{"formula": "LiMgB", "sg": "P63/mmc, no. 194", "xc": "DFT-r2SCAN", "formation energy per atom [eV per atom]": -0.09}
{"formula": "BaFeTeO6", "sg": "P312, no. 149", "xc": "r2SCAN+U", "density [g/cm3]": 5.14}
{"formula": "calcium ferrate(IV) (CaFeO3)", "sg": "P-1, no. 2", "xc": "r2SCAN+U", "magnetization M [μ_B/atom]": 0.00}
{"formula": "NaLa2(CO3)3F", "sg": "P-6m2", "xc": "DFT-HSE06", "calculated smallest valence-to-conduction band separation at the same k-point [eV]": 6.02}